Compound  Space group  Theory  Result
Pd5Rh  P4/mmm  r²SCAN + SOC  MAE density 0.081 MJ/m³; anisotropy energy E_ani 0.045 meV per magnetic atom
CuNi4Y  P-6m2  r²SCAN + SOC  MAE density -0.062 MJ/m³; anisotropy energy E_ani -0.0078 meV per magnetic atom
MnLi3O4  Pmn2_1  r²SCAN + SOC  MAE density 0.0063 MJ/m³; anisotropy energy E_ani 0.0033 meV per magnetic atom
PtFe3  R-3m  r²SCAN + SOC  MAE density 1.11 MJ/m³; anisotropy energy E_ani 0.12 meV per magnetic atom; μ₀H_a 1.4 T; magnetic hardness parameter κ 0.58; theoretical limit of the magnetic energy product (BH)_max 829 kJ/m³